At the r²SCAN+rVV10 level, amorphous Ta84Hf16 oxide (remark: a learned potential made the glass; this method failed its lab check; its conductivities tend to be low) shows a thermal conductivity (Allen-Feldman, 100 K) of 0.368 W/(m K), a thermal conductivity (Allen-Feldman, 150 K) of 0.493 W/(m K), a thermal conductivity (Allen-Feldman, 200 K) of 0.584 W/(m K), a thermal conductivity (Allen-Feldman, 250 K) of 0.651 W/(m K), a thermal conductivity (Allen-Feldman, 400 K) of 0.767 W/(m K) and a thermal conductivity (Allen-Feldman, 500 K) of 0.805 W/(m K).

According to HSE06, a Ni dopant on an Al site (Ni_Al) in a-Al50N50 (remark: this method missed its lab check in oxides; a learned potential made the glass; only 2 of 6 sites gave a value) has a standard deviation over sites of the vertical charge transition level above the VBM, charge +1 to 0 of 0.20 eV.

At the r²SCAN+rVV10 level, a-Hf0.53Zr0.47O1.634N0.244 (remark: a learned potential made the glass; this method failed its lab check; its conductivities tend to be low) shows a thermal conductivity at 300 K from Allen-Feldman theory of 0.900 W/(m K) and a 300 K thermal diffusivity of 0.357 mm²/s.

According to r²SCAN+rVV10, a-(Al2O3)0.667(MgO)0.25(SiO2)0.083 (remark: a learned potential made the glass; this method failed its lab check; its conductivities tend to be low) has a thermal conductivity at 300 K from Allen-Feldman theory of 1.48 W/(m K) and a 300 K thermal diffusivity of 0.605 mm²/s.

According to r²SCAN+rVV10, a-In2O3–Ga2O3 (64 mol% In2O3, 36 mol% Ga2O3) (remark: a learned potential made the glass) has a density d of 6.42 g/cm^3.

According to r2SCAN, Au on Ti's site in amorphous TiO2 (mean over sites) (remark: the same calculation in HSE06 failed its lab check; a learned potential made the glass) has an E(0/-) - E_VBM of 0.58 eV, an E(-/2-) - E_VBM of 2.16 eV, an E(2-/3-) - E_VBM of 1.62 eV and an E(-/3-) - E_VBM of 1.89 eV.

According to r²SCAN+rVV10, a-Hf0.6Al0.25Sc0.15O0.72N0.72 (remark: a learned potential made the glass; this method failed its lab check; its conductivities tend to be low) has a thermal conductivity at 300 K from Allen-Feldman theory of 0.795 W/(m K) and a 300 K thermal diffusivity of 0.329 mm²/s.

At the r²SCAN+rVV10 level, a-(TiO2)0.75(Bi2O3)0.25 (remark: a learned potential made the glass) shows a harmonic phonon specific heat at 500 K of 0.445 J/g·K and a harmonic phonon specific heat at 600 K of 0.459 J/g·K.